First-principles data

Ca$_4$BiTe$_2$Br (Cccm); HSE06; density: 4.506 g/cm³; mean distance to the nearest neighbour: 3.146 Å; lattice constant a: 9.033 Å; lattice constant b: 12.69 Å; lattice constant c: 9.056 Å
HfNiGa$_2$ (Cmcm); r2SCAN; density: 10.43 g/cm³; mean distance to the nearest neighbour: 2.481 Å; lattice constant a: 4.030 Å; lattice constant b: 9.484 Å; lattice constant c: 6.274 Å; mean distance from the Ni site to its 9 nearest neighbours: 2.576 Å
InGeP (P6$_3$mc); BEEF-vdW (remark: doubtful: it relaxed to a cell whose proportions differ from the given one's by over 8%); density of states within about 0.2 eV of the Fermi level: 0.432 states/eV per atom
MnCo (Pnma); PBEsol; density of states within about 0.2 eV of the Fermi level: 1.089 states/eV per atom
C2H10BN (P21/c); PBEsol+D3(BJ); mean electron effective mass: 1.69 electron masses
Ta$_2$Co$_2$Al (P4/mbm), biaxially strained by -1.5% in the (001) plane; r2SCAN; lattice constant a: 6.720 Å; lattice constant c: 3.111 Å; density: 11.98 g/cm³; mean distance to the nearest neighbour: 2.484 Å; shortest distance from Co to its first shell of neighbours: 2.445 Å; longest distance from Co to its first shell of neighbours: 2.639 Å
Fe$_3$Pt$_2$Pd$_5$ (P4/mmm); SevenNet-l3i5 (machine-learned potential); shear modulus (Hill average): 63.38 GPa; Young's modulus (Hill average): 171.4 GPa; elastic constant C11: 358.6 GPa; elastic constant C12: 69.93 GPa; elastic constant C13: 152.8 GPa; elastic constant C33: 267.9 GPa
TiNiCl$_6$ (P$\bar{3}$1m); PBE0; computed band gap: 3.93 eV
C$_4$H$_5$N$_3$O$_2$ (P1), at a pressure of 6 GPa; sX-LDA; computed band gap: 2.38 eV
CuSnBi (R$\bar{3}$m), fixed NiSnBi cell; r2SCAN+rVV10; density of states within about 0.2 eV of the Fermi level: 0.400 states/eV per atom
MgY$_2$Ni$_9$ (R3m); PBEsol; density of states within about 0.4 eV of the Fermi level: 1.019 states/eV per atom; spin polarisation near the Fermi level: -15.41 %; shear modulus (Hill average): 66.85 GPa; Young's modulus (Hill average): 174.9 GPa; elastic constant C11: 243.4 GPa; elastic constant C12: 115.1 GPa
Mg$_3$W$_2$N$_6$ (I4/mmm); PET-MAD-S 1.6 (machine-learned potential); volume: 11.9 Å³ per atom
Y$_3$Tl (Pm$\bar{3}$m); PET-OMat-S (machine-learned potential); shear modulus (Hill average): 23.84 GPa; Young's modulus (Hill average): 61.02 GPa; elastic constant C11: 74.25 GPa; elastic constant C12: 32.06 GPa; elastic constant C44: 25.87 GPa; Poisson's ratio (Hill average): 0.280
hafnium triselenide (P2$_1$/m); r2SCAN+D3(BJ); onset of strong absorption (10 per μm): 1.805 eV; reflectance at 589 nm: 33.71 %; refractive index at 589 nm: 3.555; extinction coefficient at 589 nm: 0.838; refractive index at 193 nm: 1.856; extinction coefficient at 193 nm: 2.066
HfAl2F8 (C2/m), +2% biaxial strain in the (010) plane, other dimensions held; TM; hole mass (harmonic mean over directions): 1.858 m_e
EuAgSeF (P4/nmm); PBEsol (remark: doubtful: the average over energy may be far from the value at the Fermi level itself, and can even change the other way); density of states within about 0.2 eV of the Fermi level: 2.553 states/eV per atom